Simulation summary

formula, system, method, remark, average tilt of the tails away from the perpendicular to the surface [degrees]
clean GaN(10-10) surface, "ordered monolayer of the phosphonic acid C6H6F9O3P (R-PO(OH)2 → RPO3H* + H*, R = 1H,1H,2H,2H-perfluorohexyl, H* on a surface anion), areal density 2.43 nm⁻², 2-molecule supercell", rev-vdW-DF2, "this kind of calculation missed its lab check; such tilts were far too large; protons moved, so the layer isn't quite the equation's product", 63.5
pristine (111) facet of Ni, "ordered monolayer of the amine C8H19N (R-NH2 → RNH2*, R = octyl), areal density 5.5 nm⁻², 2-molecule supercell", rev-vdW-DF2, this kind of calculation missed its lab check; such tilts were far too large; not every molecule is bonded to the surface, 23
bare Re(0001), "ordered monolayer of the thiol C8H18S (R-SH → RS* + ½ H2, R = octyl), 4.36 molecules per nm², 2 per cell", rev-vdW-DF2, this kind of calculation missed its lab check; such tilts were far too large, 41.5
"wurtzite ZnO, clean (10-10) surface", "ordered monolayer of the carboxylic acid C12H24O3 (R-COOH → RCOO* + H*, R = 11-hydroxyundecyl, H* on a surface anion), areal density 3.98 nm⁻², 2-molecule supercell", rev-vdW-DF2, this kind of calculation missed its lab check; such tilts were far too large, 48